DFT results

formula & space group & functional & elastic constant C$_{33}$ [GPa] & elastic constant C$_{44}$ [GPa] & elastic constant C$_{66}$ [GPa] & measured \\
\hline
cubic zinc telluride & - & OFR2 & 70.0 & 33.1 & 33.1 & C44 = 31.3 GPa (298 K) \\
cubanite (CuFe2S3) & Pnma & r²SCAN+D4 & 112 & 25.7 & 18.9 & - \\
zirconium tin carbide MAX phase & - & revPBE & 219 & 85.2 & 79.7 & - \\
reedmergnerite (BNaO$_8$Si$_3$) & - & PBEsol & 107 & 54.9 & 34.9 & - \\
GGG garnet & - & HSE06 & 282 & 90.8 & 90.8 & C44 = 90.42 GPa (garnet, single crystal) \\
cubic scandium trifluoride & - & HSE06+D3 & 262 & 18.8 & 18.8 & - \\
CaFeO$_6$Si$_2$ & C2/c, monoclinic & r²SCAN0 & 279 & 71.7 & 27.8 & - \\
CeVO4 & I41/amd & optB88-vdW & 276 & 38.9 & 10.0 & - \\